First-principles data

Bi₃Br₂LiO₄ (No. 38) / DFT-r2SCAN / crystallographic density D_x: 7.42 g/cm3 / signed distance to the hull of all other phases (positive above): -46 meV/atom / atomization energy per atom: 3.69 eV atom⁻¹